Calculated properties

compound & space group & case & theory & remark & result \\
\hline
elementary step Mo(N(CH$_{3}$)$_{2}$)4* → Mo(CH$_{3}$NCH$_{2}$)(N(CH$_{3}$)$_{2}$)3* + H* on a NH-precovered (10.8 nm⁻²) Mo(321) slab & - & surface cell area 1.67 nm² & harmonic transition-state theory on RPBE//rev-vdW-DF2 & may be too fast, as any rise to the separated fragments isn't counted & log10 of the reactive sticking coefficient at 300 °C, neglecting site blocking by the layer -20.8 \\
Ta substituting for Al at the Σ5 (310)[001] symmetric tilt grain boundary in θ-CuAl2 & - & one solute atom per 0.91 nm² & r²SCAN & not checked against measurements & Rice-Wang ΔW$_{sep}$ per solute, most favorable free-surface site on either side of the fracture (< 0 embrittling) 0.23 eV; change in work of separation per unit area (solute at its most stable site on either fracture surface) 0.04 J m-2; solute segregation energy to the free surface of CuAl$_{2}$, substitutional bulk reference, most favourable site on either fracture surface (negative favours segregation) -0.17 eV \\
a shorted capacitor of wurtzite Al0.67Sc0.33N (0001) between Mo(110) electrodes & - & 8 cation planes thick, ordered alloy with zigzag chains of the rarer cation, bcc Mo strained to fit the film, abrupt single-domain model, with W in place of the metal of the electrode's first plane at its top interface, polarized away from the top interface, at the interface that the polarization points away from & r2SCAN+rVV10 & not checked against measurements & interlayer spacing between the last cation layer of the film and the first electrode layer 2.58 Å; buckling of the interfacial electrode plane 0.27 Å; Bader charge per unit area of the electrode half nearer the interface 3.33 e/nm²; average net charge on the film's outermost nitrogen atoms from Bader analysis -2.01 e; maximum protrusion of film nitrogen beyond the film's outermost cations 0.90 Å \\
the reaction NH3* + F* → NH2* + HF* on Si-terminated Mo5Si3(110) & - & - & harmonic transition-state theory on r2SCAN+rVV10//rev-vdW-DF2 & the same calculation in rev-vdW-DF2 missed its lab check on barriers; a lower minimum lies just before the saddle & log10 of the forward rate constant in site⁻¹ s⁻¹ at 200 °C and unit coverages -0.1; log10 of the forward rate constant in site⁻¹ s⁻¹ at 300 °C and unit coverages 2.0; log10 of the forward rate constant in site⁻¹ s⁻¹ at 400 °C and unit coverages 3.4 \\
orthorhombic Hf0.5Zr0.5O2(100) on amorphous SiO2 & - & O atom (bonded to 1 Si at 1.65 Å, 1 Hf at 2.08 Å and 1 Zr at 2.31 Å; 3.2 Å from the defect's centre; 0.9 Å into the orthorhombic Hf0.5Zr0.5O2 from the interface) at an O vacancy (charge +2; 1.9 Å into the amorphous SiO2 from the interface) in a stack & HSE06 ΔSCF & atoms' shifts narrowly missed their lab check; one small model of the interface; the alloy is an ordered stand-in; includes a wider rearrangement of the stack; atoms move off their sites; the defect has rebonded away from its first site & O 1s CLS vs. the same atom with the defect absent 1.43 eV \\
reaction H2* → 2 H* on Ni-terminated δ-Ni2Si(100) (axes b < a < c) precovered with 11.5 H per nm² & - & surface cell area 1.05 nm² & rev-vdW-DF2 & not checked against measurements & reaction energy relative to isolated adsorbed species, without coadsorbate interactions 0.44 eV \\
GaF$_{3}$(01$\bar{1}$2) surface at a six-coordinate site & - & ligand transfer F* + Hacac → acac* + HF, which hands acac to a top Ga atom (originally bonded to 6 F), 2.01 nm² surface cell & r2SCAN+rVV10 & - & d(O-Ga) in the product for the intended bond 2.91 Å \\
rutile GeO2 & P42/mnm & Y on Ge's site, charge +1, spin 1, about C2v symmetry, nucleus: Y with 8 O at 2.04 to 2.85 Å, part of the defect, 2.32 Å from the atom with the most spin & HSE & the isotropic part lacks core polarization & ⁸⁹Y isotropic hyperfine coupling constant 4.31 MHz; A$_{dip}$(⁸⁹Y) (A∥ = A$_{iso}$ + 2A_dip) -0.06 MHz \\